KBr (P4$_2$/mnm) by TASK → calculated direct band gap 7.668 eV [experiment: KBr (rock salt, Fm-3m): band gap 7.4 eV (mostly low-temperature values)]
AlAuCaSr (Amm2) by r2SCAN+SOC → atomic volume 29.1 Å³ per atom
VCu3 (Pm-3m) by GGA-PBEsol → magnetic moment per atom 0.75 Bohr magnetons per atom
MgZnSn2As4 (Pc) by GGA-PBEsol → E$_{form}$ -0.20 eV atom⁻¹
La2ZnSi (Fm-3m) by HSE → D(E) averaged from about 0.2 eV below to about 0.2 eV above E$_F$ 0.470 states/eV per atom, average electron speed at the Fermi level 5.239 10⁵ m/s
ordered GaAs$_{0.875}$Sb$_{0.125}$ (P$\bar{4}$m2) by r²SCAN → density 5.326 g/cm3, mean nearest-neighbor separation 2.462 Å, a 8.107 Å, lattice parameter c 5.713 Å, mean Ga-site bond distance (CN = 4) 2.480 Å
ZnHg$_2$SeTe$_2$ (Imm2) by SOGGA11 → E$_{form}$ -0.33 eV atom⁻¹
Co$_5$IrNb$_2$ (Amm2) by PET-OMat-S (machine-learned potential) → arithmetic mean of the Voigt and Reuss shear moduli 112.8 GPa, VRH Young's modulus 290.1 GPa, Voigt-Reuss-Hill Poisson ratio ν$_{VRH}$ 0.285, longitudinal acoustic velocity (polycrystalline average) 5.840 km/s, aggregate shear-wave velocity V$_S$ 3.201 km/s, Θ$_D$ (elastic) 455.7 K
CaZnSiTe4 (I-4) by AM05 → arithmetic mean of the Voigt and Reuss shear moduli 9.60 GPa, VRH Young's modulus 24.40 GPa, highest Γ-point phonon frequency of the simulation cell 371.2 1/cm, Voigt-Reuss-Hill Poisson ratio ν$_{VRH}$ 0.271, longitudinal acoustic velocity (polycrystalline average) 2.537 km/s, aggregate shear-wave velocity V$_S$ 1.421 km/s
Pd$_8$Co (I4/mmm) by GGA-PBEsol → lowest ω$_{opt}$(Γ) (< 0 if imaginary) 113.9 1/cm
CuPt-type In$_{0.5}$Al$_{0.5}$P, -1% isotropic strain within the (0001) plane by HSE → atomic volume 22.6 Å³ per atom
Bi3AsS3Te3 (Pm) by DFT-LDA (remark: doubtful: it includes the strain energy of another functional's geometry) → E$_{form}$ -0.23 eV atom⁻¹